Computed values

| compound | system | method | remark | result |
|---|---|---|---|---|
| amorphous In-Ga oxide (In:Ga = 1:5) | Ga atom (bonded to 4 O; 3.75 Å from the defect) at interstitial H (charge -1; as a hydroxyl; nearest metals Ga at 2.5 Å, In at 2.7 Å, Ga at 2.7 Å, Ga at 2.9 Å and Ga at 2.9 Å) | LAK on r²SCAN geometries | such values missed their lab check; a learned potential made the glass; metals trap two of the electrons, and in HSE06 such forms are almost never as stable as charge +1 | ⁷¹Ga C_Q -15.0 MHz |
| amorphous 3:2:1 indium-gallium-zinc oxide | Ga atom (bonded to 4 O and 1 H; to 5 O without the defect; 1.74 Å from the defect) at an O vacancy holding one H (charge -1; as H on metal; the missing O was bonded to 1 In, 1 Ga and 1 Zn; nearest metals In at 1.9 Å, Ga at 2.0 Å, Zn at 2.4 Å, In at 2.5 Å and Ga at 3.0 Å) | HSE06 on r²SCAN geometries | such values missed their lab check; a learned potential made the glass; it may ionize in a larger cell; metals trap two of the electrons, and in HSE06 such forms are almost never as stable as charge +1; includes a lasting rearrangement of the glass | ⁷¹Ga C_Q -13.7 MHz |
| amorphous 2:1:3 indium-gallium-zinc oxide | Ga atom (bonded to 5 O; 2.71 Å from the defect) at interstitial H (charge +1; as a hydroxyl; nearest metals Zn at 2.4 Å, Zn at 2.5 Å, In at 2.5 Å, Ga at 2.7 Å and In at 2.7 Å) | HSE06 on r²SCAN geometries | such values missed their lab check; a learned potential made the glass; includes a lasting rearrangement of the glass; the sign means little, as η is near 1 | ⁷¹Ga C_Q 15.2 MHz |
| amorphous 3:1:2 indium-gallium-zinc oxide | Ga atom (bonded to 5 O; 2.95 Å from the defect) at interstitial H (charge +1; as a hydroxyl; nearest metals Zn at 2.5 Å, In at 2.5 Å, In at 2.8 Å, In at 2.9 Å and Ga at 2.9 Å) | LAK on r²SCAN geometries | such values missed their lab check; a learned potential made the glass | ⁷¹Ga C_Q -8.1 MHz |
| amorphous 1:2:1 indium-gallium-zinc oxide | Ga atom (bonded to 4 O at 1.82 to 1.88 Å) (the lower in coupling of 2 such), quenched sample no. 7, free of defects | LAK on r²SCAN geometries | such values missed their lab check; a learned potential made the glass | ⁷¹Ga C_Q -20.8 MHz |
| amorphous Ga-Zn oxide (Ga:Zn = 2:1) | Ga atom (bonded to 4 O at 1.81 to 1.87 Å) (the 3rd highest in coupling of 3 such), defect-free, quenched sample 3 | LAK on r²SCAN geometries | such values missed their lab check; a learned potential made the glass | ⁷¹Ga C_Q -14.6 MHz |
| amorphous Ga2O3 | Ga atom (bonded to 6 O; 3.82 Å from the defect) at an O vacancy holding two H (charge +2; as one H on metal and a hydroxyl; the missing O was bonded to 3 Ga; nearest metals Ga at 1.8 Å, Ga at 1.8 Å, Ga at 2.3 Å, Ga at 2.9 Å and Ga at 3.3 Å) | HSE06 on r²SCAN geometries | such values missed their lab check; a learned potential made the glass; the sign means little, as η is near 1 | ⁷¹Ga C_Q -13.1 MHz |
| amorphous 2:3:1 indium-gallium-zinc oxide | Ga atom (bonded to 4 O at 1.81 to 1.86 Å), quenched sample no. 3, free of defects | r²SCAN with semicore states | such values missed their lab check; a learned potential made the glass | ⁷¹Ga C_Q 25.5 MHz |
| a-InGaO (In:Ga = 1:2) | Ga atom (neighbours O at 1.87, 1.92, 1.98 and 2.13 Å; H at 1.63 Å; nearest metal Ga at 3.11 Å; 1.63 Å from the defect) at interstitial H (charge -1; as H on metal; nearest metals Ga at 1.6 Å, Ga at 2.0 Å, Ga at 2.9 Å, Ga at 3.0 Å and In at 3.1 Å) | HSE06 on r²SCAN geometries | such values missed their lab check; a learned potential made the glass; usually not the lowest form at this charge; the sign means little, as η is near 1 | ⁷¹Ga C_Q -14.5 MHz; quadrupolar asymmetry 0.92 |
| a-GaZnO (Ga:Zn = 1:1) | Ga atom (bonded to 4 O; to 5 O without the defect; 2.33 Å from the defect) at interstitial H (charge +1; as a hydroxyl; nearest metals Ga at 2.3 Å, Ga at 2.3 Å, Zn at 2.4 Å, Ga at 2.7 Å and Zn at 3.0 Å) | LAK on r²SCAN geometries | such values missed their lab check; a learned potential made the glass; includes a lasting rearrangement of the glass | ⁷¹Ga C_Q 25.4 MHz |
| amorphous In-Ga-Zn oxide (In:Ga:Zn = 1:4:1) | Ga atom (bonded to 6 O at 1.92 to 2.04 Å), defect-free, quenched sample 4 | LAK on r²SCAN geometries | such values missed their lab check; a learned potential made the glass | ⁷¹Ga C_Q 11.6 MHz |
| amorphous 2:1:2 indium-gallium-zinc oxide | Ga atom (neighbours O at 1.81, 1.84 and 1.93 Å; H at 1.60 Å; nearest metal Ga at 3.05 Å; 1.6 Å from the defect) at an O vacancy holding two H (charge +2; as one H on metal and a hydroxyl; the missing O was bonded to 1 In, 1 Ga and 1 Zn; nearest metals Ga at 1.7 Å, In at 2.3 Å, Zn at 2.4 Å, In at 3.3 Å and Zn at 3.4 Å) | LAK on r²SCAN geometries | such values missed their lab check; a learned potential made the glass | ⁷¹Ga C_Q 23.2 MHz; quadrupolar asymmetry 0.78 |
| a-InGaO (In:Ga = 1:1) | Ga atom (bonded to 4 O at 1.83 to 1.89 Å), quenched sample no. 7, free of defects | LAK on r²SCAN geometries | such values missed their lab check; a learned potential made the glass | ⁷¹Ga C_Q 14.3 MHz |
| a-GaZnO (Ga:Zn = 5:1) | Ga atom (bonded to 4 O at 1.84 to 1.90 Å) (the lower in coupling of 2 such), quenched sample no. 7, free of defects | r²SCAN with semicore states | such values missed their lab check; a learned potential made the glass; the sign means little, as η is near 1 | ⁷¹Ga C_Q 15.9 MHz |
| a-GaZnO (Ga:Zn = 1:5) | Ga atom (bonded to 4 O; 2.85 Å from the defect) at an O vacancy (charge +2; the missing O was bonded to 2 Ga and 1 Zn; nearest metals Zn at 2.3 Å, Ga at 2.9 Å, Ga at 2.9 Å, Zn at 3.0 Å and Zn at 3.2 Å) | HSE06 on r²SCAN geometries | such values missed their lab check; a learned potential made the glass; includes a lasting rearrangement of the glass | ⁷¹Ga C_Q -15.5 MHz |
| amorphous In-Ga-Zn oxide (In:Ga:Zn = 1:1:2) | Ga atom (with a share of the trapped electrons; neighbours O at 1.85, 1.90 and 1.92 Å; nearest metal Zn at 2.57 Å; 1.43 Å from the defect) at an O vacancy (charge 0; the missing O was bonded to 1 Ga and 3 Zn; nearest metals Ga at 1.4 Å, Zn at 1.7 Å, Zn at 1.7 Å, Zn at 2.3 Å and Zn at 3.3 Å) | HSE06 on r²SCAN geometries | such values missed their lab check; a learned potential made the glass | ⁷¹Ga C_Q -16.0 MHz; quadrupolar asymmetry 0.52 |
| amorphous In-Ga-Zn oxide (In:Ga:Zn = 1:3:6) | Ga atom (bonded to 3 O; to 4 O without the defect; 1.26 Å from the defect) at an O vacancy with one H 4.0 Å away (charge -1; as H on metal; the missing O was bonded to 2 Ga and 2 Zn; the metals nearest to the vacant site are Ga at 1.3 Å, Zn at 1.8 Å, Zn at 2.0 Å, Zn at 3.1 Å and Ga at 3.6 Å) | HSE06 on r²SCAN geometries | such values missed their lab check; a learned potential made the glass; metals trap two of the electrons, and in HSE06 such forms are almost never as stable as charge +1; includes a lasting rearrangement of the glass | ⁷¹Ga C_Q -32.3 MHz |
| a-GaZnO (Ga:Zn = 1:2) | Ga atom (bonded to 4 O; 3.04 Å from the defect) at an O vacancy holding one H (charge -1; as H on metal; the missing O was bonded to 1 Ga and 2 Zn; nearest metals Zn at 1.5 Å, Ga at 1.6 Å, Zn at 1.9 Å, Ga at 3.2 Å and Zn at 3.2 Å) | DFT-r2SCAN | such values missed their lab check; a learned potential made the glass; metals trap two of the electrons, and in HSE06 such forms are almost never as stable as charge +1 | ⁷¹Ga C_Q 11.4 MHz; quadrupolar asymmetry 0.44 |
| amorphous InGaZnO4 | Ga atom (bonded to 5 O; 3.01 Å from the defect) at an O vacancy with one H 2.3 Å away (charge -1; as H on metal; the missing O was bonded to 1 In and 2 Ga; the metals nearest to the vacant site are Ga at 1.5 Å, Zn at 1.6 Å, Zn at 2.3 Å, Ga at 2.5 Å and Ga at 3.0 Å) | DFT-r2SCAN | such values missed their lab check; a learned potential made the glass; metals trap two of the electrons, and in HSE06 such forms are almost never as stable as charge +1 | ⁷¹Ga C_Q 14.0 MHz; quadrupolar asymmetry 0.34 |
| amorphous 1:3:2 indium-gallium-zinc oxide | Ga atom (bonded to 5 O; 3.15 Å from the defect) at interstitial H (charge -1; as a hydroxyl; nearest metals Zn at 2.7 Å, Ga at 2.7 Å, Ga at 2.9 Å, In at 2.9 Å and Ga at 3.2 Å) | LAK on r²SCAN geometries | such values missed their lab check; a learned potential made the glass; metals trap two of the electrons, and in HSE06 such forms are almost never as stable as charge +1 | ⁷¹Ga C_Q 12.8 MHz |
| amorphous 1:1:4 indium-gallium-zinc oxide | Ga atom (bonded to 4 O; 3.94 Å from the defect) at interstitial H (charge -1; as a hydroxyl; nearest metals Zn at 2.3 Å, Zn at 2.5 Å, Zn at 2.5 Å, Zn at 2.6 Å and Zn at 2.9 Å) | HSE06 on r²SCAN geometries | such values missed their lab check; a learned potential made the glass; metals trap two of the electrons, and in HSE06 such forms are almost never as stable as charge +1; includes a lasting rearrangement of the glass | ⁷¹Ga C_Q 20.4 MHz |
| amorphous In-Ga-Zn oxide (In:Ga:Zn = 5:1:6) | Ga atom (bonded to 4 O; 3.09 Å from the defect) at interstitial H (charge -1; as a hydroxyl; nearest metals In at 2.6 Å, In at 2.6 Å, In at 2.6 Å, Ga at 2.7 Å and Zn at 2.9 Å) | LAK on r²SCAN geometries | such values missed their lab check; a learned potential made the glass; it may ionize in a larger cell; metals trap two of the electrons, and in HSE06 such forms are almost never as stable as charge +1; includes a lasting rearrangement of the glass; the sign means little, as η is near 1 | ⁷¹Ga C_Q 22.7 MHz |
| amorphous In-Ga oxide (In:Ga = 2:1) | Ga atom (neighbours O at 1.87, 1.88, 1.89 and 1.89 Å; nearest metal In at 2.90 Å; 2.15 Å from the defect) at an O vacancy (charge +2; the missing O was bonded to 1 In and 2 Ga; nearest metals Ga at 2.1 Å, Ga at 2.2 Å, In at 2.3 Å, Ga at 3.2 Å and In at 3.5 Å) | HSE06 on r²SCAN geometries | such values missed their lab check; a learned potential made the glass | ⁷¹Ga C_Q 30.1 MHz; quadrupolar asymmetry 0.42 |
| a-InGaO (In:Ga = 3:1) | Ga atom (bonded to 5 O at 1.88 to 2.04 Å), quenched sample no. 8, free of defects | LAK on r²SCAN geometries | such values missed their lab check; a learned potential made the glass | ⁷¹Ga C_Q 18.2 MHz |
| amorphous 10:1:1 indium-gallium-zinc oxide | Ga atom (bonded to 4 O at 1.82 to 1.91 Å), quenched sample no. 7, free of defects | LAK on r²SCAN geometries | such values missed their lab check; a learned potential made the glass | ⁷¹Ga C_Q 17.9 MHz |
| amorphous 3:1:1 indium-gallium-zinc oxide | Ga atom (bonded to 4 O; 3.24 Å from the defect) at interstitial H (charge -1; as a hydroxyl; nearest metals Ga at 2.5 Å, In at 2.6 Å, In at 2.7 Å, Zn at 2.8 Å and In at 2.8 Å) | DFT-r2SCAN | such values missed their lab check; a learned potential made the glass; it may ionize in a larger cell; metals trap two of the electrons, and in HSE06 such forms are almost never as stable as charge +1 | ⁷¹Ga C_Q -17.2 MHz; quadrupolar asymmetry 0.66 |